4H-SiC, Cl_C defect, 4H polytype, charge +2, Cs symmetry, atom: the defect's Cl, with 4 Si as neighbours / r2SCAN / largest eigenvalue of the on-site force-constant matrix (all other atoms held fixed): 11.4 eV/Å² / middle eigenvalue of the on-site force-constant matrix with all other atoms held fixed: 11.1 eV/Å² / self-force constant along the softest principal axis with the rest of the lattice frozen: 8.99 eV/Å²
amorphous indium zinc oxide with an atomic In:Zn ratio of 1:2, O atom (bonded to 4 Zn at 1.94 to 2.08 Å), pristine, quenched model 4 / HSE06 on r²SCAN geometries (remark: such values missed their lab check; a learned potential made the glass) / ¹⁷O quadrupolar coupling constant C_Q: 2.41 MHz
otherwise H-terminated Si(110), band of the bend of SiH bonded to three Si (the higher in wavenumber of 2 such; one mode per cell) at the reacting site after the step Si2H6(g) → SiH3* + SiH3* (at two bonded surface atoms (bare Si and bare Ge)), lateral cell size 1.3 nm² / PBEsol (remark: not checked against measurements; the product may have lower forms; rough, from few k-points) / per-cell infrared absorption intensity summed over x and y in the surface plane: 280 km/mol
SiO2 on Si0.75Ge0.25(110) strained to Si, Si dangling bond (backed by three Si, a centre of the Pb family) with added O near the interface, 0.8 Å into the Si0.75Ge0.25 from interface 2 / r2SCAN (remark: one site in one model; the site was built around H, so may be tight; a lower structure may be missing; the passivant also bonds to other atoms; the defect moves or rebonds away from this site; not checked against measurements) / binding energy of O relative to a free O atom (positive if bound), charge state +1 before and after binding: 6.31 eV / binding energy of O relative to a free O atom (positive if bound), charge state 0 before and after binding: 6.03 eV / binding energy of O in the p-type limit (EF at the Si₀.₇₅Ge₀.₂₅ VBM, free-atom reference, positive if bound): 6.08 eV / energy cost of removing the bound O as a free atom with EF at mid-gap of Si₀.₇₅Ge₀.₂₅: 6.03 eV / binding energy with respect to free atomic oxygen for a Fermi level at the Si₀.₇₅Ge₀.₂₅ conduction-band edge (positive means favourable): 6.03 eV
rutile-structured TiO₂ with Ti-site co-substitution of 1 Gd and 1 Ta per 16-f.u. supercell, most stable configuration found, cell and ions fully relaxed, Cm symmetry / r²SCAN+rVV10 (remark: not checked against measurements; the rutile cell can't hold a distortion that may lower it) / CN_eff(Gd): 5.9 / max. Gd displacement from ideal site: 0.33 Å / mean distance between tantalum and its coordinating neighbours: 1.980 Å / minimum bond length around Ta: 1.926 Å / CN_eff(Ta): 6 / max. Ta displacement from ideal site: 0.08 Å
amorphous Si₂N₂O surface bearing 1.7 NH₂ groups, 3.4 OH groups and 3.4 NH groups per square nanometer, etch step (*NH)2(*O)SiF + HF(g) + NH3(g) → (*NH)2SiF2 + *OH + NH3(g) (HF breaking the Si-O back bond, with NH3 as the proton's relay), before its 1.64 Å bond breaks, the reacting Si has bonded neighbors F at 1.59 Å, O at 1.64 Å and N at 1.69 and 1.71 Å, simulation cell area 1.18 nm² / r²SCAN+rVV10 (remark: not checked against measurements; its edge-sharing tetrahedra may be unusually reactive; one patch of a glass that a learned potential made; one site of one small amorphous model; the surface is metastable, as it has a lower form) / net energy change from isolated reactants to isolated products: -0.84 eV / E(adsorbed products) − E(separated reactants): -1.22 eV / energy required to desorb the volatile reaction product: 0.37 eV
TiSi in Pnma, interstitial C next to a vacancy of Ti, in a hole beside the vacant site / RPBE + defect scattering theory (remark: not checked against measurements; only the initial slope, as a whole at.% may add far less) / direction-averaged residual resistivity per atomic percent in the dilute limit: 101 μΩ cm per at.%
GaAs in F4̄3m, no. 216, ordered Sb-for-As substitution (1 per 8 As sites), charge-neutral Ga₈As₇Sb cell with F4̄3m symmetry, under [111] uniaxial tensile stress, remaining stresses zero / PBEsol / true stress at 1% tensile strain: 1.21 GPa / true stress at 2.5% tensile strain: 2.97 GPa / true stress at 5% tensile strain: 5.72 GPa / true stress at 7.5% tensile strain: 8.07 GPa / true stress at 10% tensile strain: 9.97 GPa / true stress at 12.5% tensile strain: 11.3 GPa
ferroelectric orthorhombic HfO₂, La_Hf–La_Hf pair, charge -1, spin 1/2, about C1 symmetry, nucleus: La with 8 O at 2.22 to 3.01 Å, part of the defect, 6.37 Å from the atom with the most spin / HSE06 (remark: this charge is never the stable one; the defect's images may have set the spin's place; the electron may be partly the host's own; the isotropic part lacks core polarization) / smallest-magnitude principal value of the HFC tensor A(¹³⁹La): -0.36 MHz / intermediate-magnitude principal value of the ¹³⁹La hyperfine tensor: -0.73 MHz / principal ¹³⁹La hyperfine coupling of largest magnitude: -0.86 MHz
ordered AlSb₀.₇₅As₀.₂₅ in P4̄3m, no. 215, Oᵢ defect, ordered alloy, under the most favorable growth conditions for the defect, Δμ_O = -5.29 eV relative to the elemental phase / r²SCAN+rVV10 with HSE06 band edges (remark: a lower state may be missing; not checked against measurements) / formation energy at the VBM for charge state +1: 3.10 eV / formation energy at the VBM for charge state 0: 3.28 eV / formation energy at the VBM for charge state -2: 4.45 eV / formation energy ΔEf with the Fermi level at the center of the bandgap: 3.03 eV
AlN in P6₃mc, no. 186, lattice Al atom given an initial recoil energy, wurtzite, PKA coordinated by 4 N, 192-atom box at 0 K, initial velocity along [-0.52 1 -0.48 0.13], 41° from the closest bond, line of flight 0.4 Å from the Al atom 3.1 Å in front / r²SCAN molecular dynamics / peak kinetic energy of any non-PKA atom (35.7 eV recoil): 6.3 eV / peak kinetic energy of any non-PKA atom (42.8 eV recoil): 8.2 eV / peak kinetic energy of any non-PKA atom (51.4 eV recoil): 10.4 eV / peak kinetic energy of any non-PKA atom (56.3 eV recoil): 11.6 eV / peak kinetic energy of any non-PKA atom (61.6 eV recoil): 13.1 eV
reaction of SiH(CH₃)₂(OSiH₃) with HF in water to give SiHF(CH₃)₂ and SiH₃(OH), 1 mol dm⁻³ in pure water, undissociated forms, no explicit solvent / ωB97M-V/SMD//B3LYP-D4 (remark: checked against only a few measurements; the continuum hydrates HF too weakly) / change in Gibbs energy on reaction at 25 °C: -33.8 kJ mol⁻¹ / ΔE_rxn (electronic): -29.7 kJ mol⁻¹